DFT results

Li2AlGaTe2Se2 (P1) was studied in PBE0 (remark: doubtful: it includes the strain energy of another functional's geometry), where its mixing energy relative to Li2AlGaTe4 and Li2AlGaSe4 in the Pc structure equals 15.48 meV/atom.